Computed values

Q: What does r2SCAN ΔSCF on r2SCAN+rVV10 geometries give for a surface Hf atom (bonded to 6 O, and to F of the adsorbate; 1.5 Å below the adsorbate-free surface's top heavy atom) beside reacted SF4 (split into F3S (on O) and F (on Hf)) on hydroxylated monoclinic HfO2(-111), with 2.3 terminal OH and 2.3 bridging OH per nm² (coverage 0.76 per nm²) (remark: its lab check passed, but had no case like this; its calibration, in a metal, may not carry over; other products may be lower; less sure for a transition metal in a compound)?
A: The EB(Hf 4f7/2) (adsorbate-free surface E_vac = 0, calibrated to one experimental line) is 21.38 eV.

Q: What does DFT (r2SCAN) give for an O atom (bonded to 2 In and 2 Zn; 3.17 Å from the defect) at interstitial H (charge -1; as H on metal; nearest metals Zn at 1.6 Å, In at 2.0 Å, In at 2.7 Å, Zn at 2.7 Å and Zn at 2.8 Å) in a-In-Zn-O (cation ratio In:Zn = 1:1) (remark: such values missed their lab check; a learned potential made the glass; usually not the lowest form at this charge; includes a lasting rearrangement of the glass)?
A: The ¹⁷O C_Q is -2.28 MHz and the asymmetry ηQ of the quadrupole coupling tensor is 0.78.

Task: estimate the HSE06 on r2SCAN geometries result for a Zn atom (neighbours O at 2.01, 2.04, 2.05 and 2.13 Å; H at 1.76 Å; nearest metal Zn at 2.78 Å; 1.76 Å from the defect) at an O vacancy holding one H (charge +1; as H on metal; the missing O was bonded to 1 In and 3 Zn; nearest metals Zn at 1.8 Å, Zn at 2.0 Å, In at 2.4 Å, Zn at 2.5 Å and Zn at 3.0 Å) in a-In-Zn-O (cation ratio In:Zn = 1:3) (remark: such values missed their lab check; a learned potential made the glass).
Answer: ⁶⁷Zn NQCC (C_Q) -18.2 MHz and asymmetry ηQ of the quadrupole coupling tensor 0.12

Q: What does PBEsol on HSE06 geometries give for Hf on Si's site next to Mg on Si's site in α-quartz SiO2 [P3221] (charge -1, spin 1/2, about C1 symmetry, nucleus: Mg with 4 O at 1.83 to 2.03 Å, part of the defect, 2.03 Å from the atom with the most spin) (remark: HSE06, which gave the structure, may spread the hole too far; the isotropic part lacks core polarization)?
A: The A_iso(²⁵Mg) is 3.34 MHz and the ²⁵Mg axial hyperfine parameter b (A∥ = a + 2b) is -0.21 MHz.

Task: estimate the DD-PBE0 on HSE06 geometries result for Be on Si's site next to Ge on Si's site in 4H-SiC [P63mc] (4H polytype, charge -1, spin 1/2, on the hexagonal site of Si and the hexagonal site of Si, about C1 symmetry, nucleus: Si with 4 C at 1.86 to 1.90 Å, 1.86 Å from the atom with the most spin).
Answer: Voronoi spin population of the atom 0.008 electrons

Task: estimate the DFT-PBEsol result for the band of the antisymmetric deformation of CH3 bonded to Al (4 modes per cell) at the reacting site before the step AlMe2* → AlMe* + Me* (earlier: AlMe3 monomer dissociates at its bond to Me) on bare amorphous InGaZnO4 (1.2 nm² cell) (remark: not checked against measurements; one small patch, and a learned potential made the glass).
Answer: absolute IR intensity A per cell (E-field perpendicular to the surface) 6.2 km/mol

Q: What does PBEsol on rescaled r2SCAN geometries give for a free-standing 0.63 nm thick (10-11) film of Re [P63/mmc] (6 atomic layers, both faces Re-terminated and cut 0.35 Å above the next layer, 300 K, current along [1-210]) (remark: not checked against measurements)?
A: The ballistic conductance per unit width for a Fermi level shift of -0.2 eV is 10.5 G₀/nm, the ballistic conductance per unit width for a Fermi level shift of -0.1 eV is 11.1 G₀/nm, the ballistic conductance per unit width for a Fermi level shift of +0.1 eV is 11.5 G₀/nm and the ballistic conductance per unit width for a Fermi level shift of +0.2 eV is 12.2 G₀/nm.

Task: estimate the DD-r2SCAN result for a vacancy of O next to a vacancy of O in α-Al2O3 [R-3c] (net spin 1 μB at charge +1 and 0 μB at charge 0) (remark: such values missed their lab check).
Answer: emission FWHM at 0 K for electron capture in charge state +1 0.68 eV and emission linewidth at 0 K for hole capture by the 0 charge state 0.70 eV

Q: What does rev-vdW-DF2 give for CH3CH2CHCH2* dissociation to CH3CHCHCH2* + H* at the (100) surface of iridium?
A: The C-H bond length in the transition state (breaking bond) is 1.45 Å, the magnitude of the TS imaginary frequency with the slab atoms held fixed is 746 cm-1, the total net Bader charge of the adsorbed species in the TS geometry is -0.05 e and the ZPE correction to Ea,fwd is -0.12 eV.

Task: estimate the optB88-vdW//rev-vdW-DF2 result for the reaction Ni(dmap)2* → Ni(CH3N(CH3)CH2C(CH3)O)(dmap)* + H* on Ni(111) (dmap: 1-dimethylamino-2-propoxide) (remark: the same calculation in rev-vdW-DF2 missed its lab check).
Answer: activation barrier relative to the adsorbed reactant 0.86 eV and transition-state energy referenced to the vapor-phase reactant -1.66 eV

Task: estimate the DFT (LDA) result for an SnS-type monolayer of SnTe (at -4% biaxial strain, in a form that is relaxed from a start with the two planes slid opposite ways, and the metals close together between the chalcogens, on the polar form's lattice) (remark: not checked against measurements; it has no polar well).
Answer: E_tot w.r.t. the polar form 107.78 meV per 4-atom cell

Q: What does DD-PBE0 on r2SCAN geometries give for normal-density amorphous SiO2 prepared by bond switching with a single La interstitial (charge state 0, ground-state site in each structural model, averaged over models) (remark: not checked against measurements; the glass is a bond-switching model)?
A: The solution energy relative to an isolated La atom is -3.05 eV.

Q: What does DFT-PBEsol give for Ru diffusion along the coincidence interface of Mo(001) with TiN(001) (surface cell ratio 8:9, misorientation 45°, ε1 = -0.7% and ε2 = -0.7% in TiN) (remark: the same calculation in r2SCAN missed its lab check; an idealized interface)?
A: The segregation energy referenced to the solute's lowest-energy site in bulk Mo (negative values favor segregation) is -1.84 eV.

Q: What does r2SCAN molecular dynamics give for the N primary knock-on atom (PKA) in GaN (gallium nitride) [P6_3mc, hexagonal] (WZ, PKA coordinated by 4 Ga, 192 atoms, 0 K, [0.19 0.81 -1 0.17] recoil, 14° to a PKA→bonded neighbor vector, impact parameter b = 0.5 Å for Ga 1.9 Å downrange, single run, E_PKA = 20.6 eV)?
A: The t(E_pot,max) is 99.4 fs, the PKA displacement magnitude Δr at maximum E_pot is 3.20 Å, the closest approach between any two gallium atoms in the cell is 2.31 Å, the closest approach between any gallium atom and any nitrogen atom in the cell is 1.22 Å and the closest approach between any two nitrogen atoms in the cell is 1.31 Å.

Q: What does ωB97X-D3(BJ) give for the entrance-channel complex of the gas-phase MoF5 + H2O2 → Mo(OOH)F4 + HF protolysis (doublet state)?
A: The distance between the H and F atoms that become bonded in the reaction is 1.88 Å and the H-F MBO (bond formed on reaction) is 0.05.

Task: estimate the r2SCAN+rVV10 result for an Y adatom on Au(111) (remark: this method missed its lab check on metal adatoms).
Answer: adatom binding energy relative to the free atom (negative = bound) -4.941 eV

Q: What does HSE06 + one-dimensional multiphonon theory give for Hg on Mg's site in MgO [Fm-3m] (net spin 1 μB at charge +1 and 0 μB at charge 0) (remark: other routes probably dominate; such values missed their lab check badly, and real capture can be far faster)?
A: The direct non-radiative multiphonon capture cross-section for holes at 300 K, defect initially in charge state 0 is 3e-18 cm², the direct non-radiative multiphonon capture cross-section for holes at 150 K, defect initially in charge state 0 is 4.5e-18 cm², the direct non-radiative multiphonon capture cross-section for holes at 450 K, defect initially in charge state 0 is 2.3e-18 cm², the hole trapping coefficient at 300 K via direct multiphonon emission, trap charge state 0 prior to capture is 2.4e-11 cm³/s and the activation energy of the hole capture cross section near 300 K for charge state 0 is -0.02 eV.

Task: estimate the ωB97M-V//ωB97X-D3(BJ) result for the gas-phase dissociation SbH2(NEt2)⁺ → SbH2 + NEt2⁺ (rearranged) (remark: not checked against measurements; the ion is at best metastable).
Answer: E_diss at 0 K -0.33 eV

Q: What does PW6B95-D3(BJ)//ωB97X-D3(BJ) give for the reactant complex of the gas-phase reaction Si(OCH3)3(CH2CH2CH3) + SiCl(OSiH3)3 → SiCl(OCH3)2(CH2CH2CH3) + Si(OCH3)(OSiH3)3 (singlet; second reactant: a molecular model of a chloride; surface modeled: silica) (remark: not checked against measurements)?
A: The 298 K enthalpy referenced to the isolated reactants is -39.8 kJ/mol.

Q: What does DFT (r2SCAN) give for a Zn atom (with a share of the trapped electrons; neighbours O at 1.96, 2.04 and 2.17 Å; nearest metal Zn at 2.48 Å; 4.04 Å from the defect) at interstitial H (charge -1; as a hydroxyl; nearest metals Zn at 2.5 Å, Zn at 2.6 Å, Zn at 2.6 Å, In at 2.7 Å and In at 2.7 Å) in a-In-Zn-O (cation ratio In:Zn = 1:2) (remark: a learned potential made the glass; it may ionize in a larger cell; metals trap two of the electrons, and in HSE06 such forms are almost never as stable as charge +1; includes a lasting rearrangement of the glass)?
A: The additional s electron count in the atom's sphere compared with its defect-free value is 0.09.

Task: estimate the LAK on r2SCAN geometries result for an O atom (bonded to 1 In and 2 Ga; 2.01 Å from the defect) at an O vacancy holding two H (charge 0; as two H on metals; the missing O was bonded to 3 Ga; nearest metals Ga at 1.6 Å, Ga at 2.1 Å, Ga at 2.4 Å, In at 3.3 Å and Ga at 3.4 Å) in a-In-Ga-O (cation ratio In:Ga = 1:1) (remark: such values missed their lab check; a learned potential made the glass; includes a lasting rearrangement of the glass).
Answer: ¹⁷O C_Q 5.47 MHz

Task: estimate the transition-state theory with Eckart tunneling on ωB97M-V//ωB97X-D3(BJ) result for the gas-phase protolysis ReF6 + N2H4 → Re(NH2NH)F5 + HF (remark: this method missed its lab check on rates; strong spin-orbit coupling is left out).
Answer: log10 of the fraction of collisions leading to reaction at 100 °C (high-pressure limit) -7.9, log10 of the fraction of collisions leading to reaction at 200 °C (high-pressure limit) -7.5, log10 of the fraction of collisions leading to reaction at 300 °C (high-pressure limit) -7.3 and log10 of the fraction of collisions leading to reaction at 400 °C (high-pressure limit) -7.1

Q: What does DFT (r2SCAN) give for an O atom (bonded to 3 In and 1 Zn; to 2 In and 1 Zn without the defect; 3.60 Å from the defect) at interstitial H (charge -1; as a hydroxyl; nearest metals Zn at 2.3 Å, In at 2.5 Å, In at 2.7 Å, In at 2.8 Å and In at 2.9 Å) in a-In-Zn-O (cation ratio In:Zn = 2:1) (remark: not checked against measurements; a learned potential made the glass; it may ionize in a larger cell; metals trap two of the electrons, and in HSE06 such forms are almost never as stable as charge +1; without the cell's charged background, about 0.2 eV higher per unit of positive charge; with the core hole its sign may differ)?
A: The initial-state chemical shift of the O 1s binding energy from its mean in the defect-free film is -0.23 eV and the initial-state O 1s core-level binding energy shift relative to the same atom in the defect-free structure is -0.06 eV.

Task: estimate the HISS result for an N vacancy with added H and F near the interface of Al2O3 on GaN(0001) (Al2O3/GaN interface 1, gallium-polar (0001) orientation of the GaN, 1.5 Å into the GaN) (remark: one site in one model; the defect moves or rebonds away from this site; includes a wider rearrangement of the stack; its depth differs with its charge; not checked against measurements).
Answer: E_pass with H2 and F2 molecules, EF at midgap of GaN, negative means exothermic -3.49 eV and passivation reaction energy (negative if exothermic) from HF (Fermi level at mid-gap of GaN) -0.45 eV